crystal	symmetry	system	experimental value	functional	remark	result
rock-salt barium monotelluride	-	+1.5% strain along [110], no Poisson relaxation	-	rSCAN	-	hole mass (harmonic mean over directions) 0.414 m_e; energy relative to the unstrained cell 1.516 meV/atom; uniaxial stress, positive in tension 0.760 GPa
cadmoselite (cadmium(II) selenide)	-	pressure: 3 GPa	CdSe (P63mc) at ambient pressure: hole mass = 0.6 m_e (density-of-states)	GLLB-SC	-	hole mass (harmonic mean over directions) 0.290 m_e
sphalerite zinc telluride	-	pressure: 1.5 GPa	ZnTe (F-43m) at ambient pressure: hole mass = 0.6 m_e (300 K)	PBE+U	-	hole mass (harmonic mean over directions) 0.213 m_e
B6O	R-3m	-2% biaxial strain in the (0001) plane	-	LAK	doubtful	hole mass (harmonic mean over directions) 0.544 m_e
fluorite-type strontium difluoride	-	(110)-plane biaxial strain: +0.75%	-	vdW-DF-cx	doubtful	hole mass (harmonic mean over directions) 2.140 m_e
hexagonal LiBaAs	P6_3/mmc	-	-	DFT (LDA)	-	hole mass (harmonic mean over directions) 0.170 m_e; shear modulus (Hill average) 30.90 GPa; Young's modulus (Hill average) 74.60 GPa; elastic constant C11 87.86 GPa; elastic constant C12 18.68 GPa
cubic boron nitride	-	pressure: 6 GPa	BN (cubic (c-BN), F-43m) at ambient pressure: C11 = 820 GPa; BN (cubic, F-43m) at ambient pressure: shear modulus = 409 GPa, Young's modulus = 847 GPa, C12 = 190 GPa (298 K)	DFT-PBEsol	-	hole mass (harmonic mean over directions) 0.517 m_e; shear modulus (Hill average) 398.7 GPa; Young's modulus (Hill average) 901.9 GPa; elastic constant C11 819.7 GPa; elastic constant C12 201.2 GPa
rock-salt sodium bromide	Fm-3m	pressure: 6 GPa	-	PBE+D4	-	hole mass (harmonic mean over directions) 0.830 m_e
rhombohedral tetraaluminium tricarbide	-	pressure: 20 GPa	-	DFT-r2SCAN	-	hole mass (harmonic mean over directions) 0.825 m_e
antifluorite dilithium telluride	Fm-3m	+2.4% strain along [111], no Poisson relaxation	-	PBE+D3	doubtful	hole mass (harmonic mean over directions) 0.376 m_e; energy relative to the unstrained cell 4.590 meV/atom; uniaxial stress, positive in tension 3.570 GPa
trigonal YGaN2	P3m1	-	-	DFT-PBE	doubtful	hole mass (harmonic mean over directions) 1.631 m_e
trigonal SrGaSnH	P3m1	-	-	LAK	-	hole mass (harmonic mean over directions) 0.085 m_e
2H-silver gallate	-	-	-	DFT-r2SCAN	doubtful	hole mass (harmonic mean over directions) 1.318 m_e
rock-salt strontium monosulfide	Fm-3m	+0.5% [001] uniaxial strain	-	LAK	-	hole mass (harmonic mean over directions) 0.607 m_e; energy relative to the unstrained cell 0.174 meV/atom; uniaxial stress, positive in tension 0.564 GPa
monoclinic Cd2TeS	Cm	-	-	GLLB-SC	-	hole mass (harmonic mean over directions) 0.354 m_e
B3 aluminum monophosphide	-	-	-	TPSS	-	hole mass (harmonic mean over directions) 0.364 m_e